When orthorhombic FeNi4Pt3 (Immm, no. 71) is calculated with PBEsol, the lowest zone-centre optic mode frequency (negative when imaginary) is 99.47 cm-1.

When hexagonal GeMn2 (P-62m, no. 189) is calculated with r²SCAN, the lowest zone-centre optic mode frequency (negative when imaginary) is 120.2 cm-1.

When cubic AlLiMoOs (F-43m, no. 216) is calculated with PBEsol, the lowest zone-centre optic mode frequency (negative when imaginary) is 192.1 cm-1.

We ran PBEsol on monoclinic Ca3Cu4Si2 (C2/m, no. 12) and found that its lowest zone-centre optic mode frequency (negative when imaginary) is 75.37 cm-1.

We ran PBEsol on In2Al3P3As2 (Imm2) and found that its lowest zone-centre optic mode frequency (negative when imaginary) is 48.55 cm-1.

We ran PBEsol on Mg2Pb2SnS5 (R-3m) and found that its lowest zone-centre optic mode frequency (negative when imaginary) is 39.61 cm-1.

When hexagonal BTeZr2 (P6_3/mmc, no. 194) is calculated with PET-MAD-S 1.6 (machine-learned potential), the lowest zone-centre optic mode frequency (negative when imaginary) is 88.38 cm-1.

When trigonal Al2As3Ga3N3Sb (P31m, no. 157) is calculated with PBEsol, the lowest zone-centre optic mode frequency (negative when imaginary) is 23.23 cm-1.